Calculated properties

At the transition-state theory on rev-vdW-DF2//r²SCAN+rVV10 level, the reaction O-H* + Hf(MeCp)2Me(OMe) → O-Hf(MeCp)2Me* + MeOH (Hf(MeCp)2Me(OMe) = methoxo(methyl)bis(methylcyclopentadienyl)hafnium) at a full inhibitor layer of bis(dimethylamino)dimethylsilane (bound by SiMe2(NMe2)2 + H* → SiC4H12N* + C2H7N; 1.7 per nm²), less one molecule per cell, on amorphous HfO₂ surface with an OH density of 6.7 nm⁻² (supercell area 1.19 nm², p_gas = 10 Pa) (remark: not checked against measurements; a spectator ligand has slipped on or left its metal; one patch of a glass that a learned potential made; with estimated vibrations) shows a lg(r_net / s⁻¹) per site, competing pathways excluded, T = 150 °C of -4.6, a lg(r_net / s⁻¹) per site, competing pathways excluded, T = 250 °C of -4.7 and a lg(r_net / s⁻¹) per site, competing pathways excluded, T = 350 °C of -4.8.
According to ωB97M-V//ωB97X-D3(BJ), the gas-phase dissociation MoCl2⁻ → MoCl + Cl⁻ (remark: not checked against measurements) has an E_diss at 0 K of 2.71 eV.
At the HSE06 on r²SCAN+rVV10 geometries level, a free-standing ZrO₂ slab (parent phase: polar orthorhombic Pca21, orientation: (001), cation layers: 8) (polar c axis, 2 H₂O adsorbed on each surface per 27 Å² cell, surfaces labeled by the as-cut polarization) (remark: not checked against measurements; the film left that phase as it relaxed, and what it became depends on the search) shows a slab energy in excess of the bulk crystal and free H₂O at 0 K, divided by the total area of both surfaces of -0.184 J/m^2 and an energy with respect to the bulk monoclinic (P21/c) phase and isolated H₂O at 0 K of 24.3 meV per cation.
According to r²SCAN-D4//ωB97X-D3(BJ), the gas-phase dissociative electron attachment e⁻ + ZnEt(OtBu) → ZnEt + OtBu⁻ (remark: not checked against measurements) has a 0 K thermochemical threshold energy of 1.91 eV.
According to r²SCAN+rVV10, a full inhibitor layer of ethanol (bound by EtOH → C2H5O* + H*, opening a bond of the surface) on non-crystalline Si₃N₄ with 4.3 surface NH₂ and 4.3 surface NH per square nanometer (1.16 nm² slab cell, inhibitor loading 1.7 molecules/nm²) (remark: one more molecule would fit; one patch of a glass that a learned potential made; sensitive to the site; the slab has a lower form; this layer may not form) has a top of the occupied states of the slab on the absolute (vacuum) energy scale of -4.45 eV and a conduction-band edge of the slab with respect to the vacuum level of -0.59 eV.
According to HSE06 ΔSCF on r²SCAN+rVV10 geometries, a Sn atom (bonded to 4 Cl) of gaseous tin tetrachloride (SnCl4) (molecule in isolation) has a core-level Sn 3d5/2 binding-energy shift (relative to Sn bonded to 4 C in gaseous SnMe4) of 3.78 eV.
According to ωB97M-V//ωB97X-D3(BJ), the gas-phase dissociative ionization e⁻ + InMe(nBu) → In(nBu) + CH3⁺ + 2 e⁻ (remark: not checked against measurements) has a 0 K thermochemical threshold energy of 10.91 eV.
According to optB88-vdW//rev-vdW-DF2, H₂O* + F* -> HF* + OH* on Ru (0001) (remark: the same calculation in rev-vdW-DF2 missed its lab check; a lower minimum lies just before the saddle) has an activation barrier with respect to the separately adsorbed reactants of 0.30 eV.
According to hybrid DFT (HSE06), YAlGe (yttrium aluminum germanide) (No. 63) (r²SCAN geometry, a < c < b setting) has an a-axis ρ₀λ figure of merit in the constant-mean-free-path approximation of 14.6 ×10⁻¹⁶ Ω m², a b-axis ρ₀λ figure of merit in the constant-mean-free-path approximation of 30.4 ×10⁻¹⁶ Ω m², a resistivity–mean free path product for transport along c, constant-λ approximation of 23.8 ×10⁻¹⁶ Ω m² and a ρλ (constant λ, from direction-averaged σ) of 20.9 ×10⁻¹⁶ Ω m².
According to rev-vdW-DF2//r²SCAN+rVV10, the reaction MoOCl4 → MoOCl3* + Cl* on clean (111) facet of Cu (0.88 nm² supercell) (remark: r2SCAN+rVV10 missed its lab check on barriers) has an activation barrier from the adsorbed state of 0.34 eV and an apparent barrier (transition state vs. separated reactants) of -1.84 eV.
According to B2GP-PLYP-D3(BJ)//ωB97X-D3(BJ), gaseous MoBr2(CO)4 (name: dibromotetracarbonylmolybdenum) (remark: not checked against measurements) has a vertical IE of 7.97 eV, an adiabatic IE of 7.87 eV, an EA_v of 2.56 eV, an adiabatic electron affinity of 3.39 eV and a first VDE of the corresponding monoanion of 4.03 eV.
At the HSE06 on r²SCAN geometries level, a Ga atom (neighbours O at 1.83, 1.83, 1.84 and 1.89 Å; nearest metal Zn at 2.94 Å; 2.18 Å from the defect) at an O vacancy (charge +2; the missing O was bonded to 3 In and 1 Ga; nearest metals Ga at 2.2 Å, In at 2.2 Å, In at 2.3 Å, In at 2.6 Å and Ga at 3.4 Å) in InGaZnO₄ in the amorphous phase (remark: such values missed their lab check; a learned potential made the glass; the sign means little, as η is near 1) shows a ⁷¹Ga quadrupolar coupling constant C_Q of -21.3 MHz and an EFG asymmetry parameter η of 0.93.
According to CCSD(T)//ωB97X-D3(BJ), the gas-phase dissociative electron attachment e⁻ + GaMe2(NSi2H6) → GaMe(NSi2H6) + CH3⁻ (remark: not checked against measurements) has a 0 K thermochemical threshold energy of 3.23 eV.
According to HSE06 on r²SCAN+rVV10 geometries, a parallel heterobilayer of HfSe₂ on ZrSe₂ with AbC BcA stacking (atomic planes listed from the bottom, A/B/C for anions, layers strained to share one in-plane unit cell) (remark: not checked against measurements) has a calculated electronic band gap of 1.05 eV.
According to DFT-LDA, Mg-Ti co-doped wurtzite AlN with 25% Mg and 25% Ti on the cation sites (fully relaxed, single Al₂₄Mg₁₂Ti₁₂N₄₈ SQS, single domain) (remark: the same calculation in r2SCAN+rVV10 missed its lab check) has a piezoelectric charge constant d33 of 25.4 pm/V, a piezoelectric charge constant d31 of -9.1 pm/V, a piezoelectric charge constant d15 of -2.5 pm/V and a substrate-clamped piezoelectric response d33,f along c of 12.67 pm/V.
At the r²SCAN+rVV10//rev-vdW-DF2 level, Ir(cyclo-CCH₂CH₂CHCHCH₂CH₂CH)* → Ir* + cyclo-CCH₂CH₂CHCHCH₂CH₂CH* on Ir(111) (remark: the same calculation in rev-vdW-DF2 missed its lab check; the barrier may be too low, as DFT didn't follow the whole path; a much lower path may exist; DFT didn't follow the whole path) shows a forward barrier E_a,fwd, referenced to the adsorbed reactant of 1.95 eV.